We ran PBEsol ΔSCF on HSE06 geometries on an Al atom (bonded to 3 O at 1.72 to 1.87 Å and 1 N at 1.82 Å; bonded to the added N; 2.0 Å into the amorphous Al2O3 from the interface) at an O vacancy with added N (charge -1; 1.8 Å into the amorphous Al2O3 from the interface) in a stack of amorphous Al<sub>2</sub>O<sub>3</sub> on an amorphous InGaZnO<sub>4</sub> substrate (remark: atoms' shifts narrowly missed their lab check; one small model of the interface; the frozen core made Al's shifts 12% off in test molecules) and found that its Al 2p core-electron binding energy shift (ΔCEBE), zeroed at the interior average of the amorphous Al<sub>2</sub>O<sub>3</sub> film without the defect is -1.11 eV, its initial-state (IS) core-level shift ΔE<sub>IS</sub> of Al 2p, with the mean binding energy inside the defect-free amorphous Al<sub>2</sub>O<sub>3</sub> taken as zero is -0.95 eV and its final-state shift ΔE<sub>FS</sub>(Al 2p) vs. the mean line inside a-Al<sub>2</sub>O<sub>3</sub> without the defect is -0.16 eV.